{"compound": "Mg2Zn3Te5", "space_group": "R3m", "system": "(010) surface, 6.6 Å film", "method": "HSE06+D3(BJ)-ATM", "electron affinity [eV]": 3.26}